First-principles data

r2SCAN+rVV10 predicts that CePaSe$_3$ (Pnma, orthorhombic) has an E$_{form}$ of -1.90 eV/atom.

r2SCAN+rVV10 gives Fr$_2$CuNbS$_4$ (Fddd, orthorhombic) an E$_{form}$ of -1.26 eV/atom.

r2SCAN+rVV10 predicts that La4SbNSe2 (Cmcm) has an E$_{form}$ of -1.86 eV/atom.

r2SCAN+U gives Rb$_2$TiF$_5$ (Immm, orthorhombic) an E$_{form}$ of -3.40 eV/atom.